At the r²SCAN level, an O atom (bonded to 2 In, 1 Ga and 1 Zn; 2.37 Å from the defect) at an O vacancy (charge +2; the missing O was bonded to 3 Ga and 1 Zn; nearest metals Ga at 2.1 Å, Zn at 2.3 Å, Ga at 2.4 Å, Ga at 2.4 Å and Ga at 3.1 Å) in amorphous InGaZnO4 of low density (5.53 g/cm³) (remark: not checked against measurements; a learned potential made the glass; without the cell's charged background, about 0.2 eV higher per unit of positive charge; with the core hole its sign may differ) shows an O 1s XPS binding energy shift (initial-state approximation) referenced to the mean of all O sites in the defect-free film of 0.32 eV and a ΔE<sub>B</sub>(O 1s, initial state) with respect to the same site in the defect-free cell of 0.72 eV.